With HSE, we obtain for a copper substitutional on silicon (Cu_Si) in 3C-silicon carbide (3C polytype, charge +1, spin 1, about C3v symmetry, nucleus: C with 4 Si at 1.89 Å, 4.73 Å from the atom with the most spin, mean of 3 alike) a ¹³C isotropic hyperfine parameter a_iso of 3.71 MHz, a ¹³C anisotropic hyperfine parameter b (A∥ = a + 2b) of 1.62 MHz, a N↑ − N↓ in the atom's Voronoi cell of 0.027 electrons, a spin-up minus spin-down s occupation in the atom's PAW sphere of 0.002 electrons and an integrated p spin density inside the atomic PAW sphere of 0.016 electrons.
With HSE, we obtain for Be on C's site next to Mg on C's site in C [Fd-3m] (charge 0, spin 1, about C3v symmetry, nucleus: C with 3 C at 1.49 to 1.51 Å and 1 Mg at 2.00 Å, with the most spin, mean of 3 alike) a ¹³C isotropic hyperfine parameter a_iso of 57.2 MHz, a ¹³C anisotropic hyperfine parameter b (A∥ = a + 2b) of 25.7 MHz, a N↑ − N↓ in the atom's Voronoi cell of 0.440 electrons, a spin-up minus spin-down s occupation in the atom's PAW sphere of 0.025 electrons and an integrated p spin density inside the atomic PAW sphere of 0.279 electrons.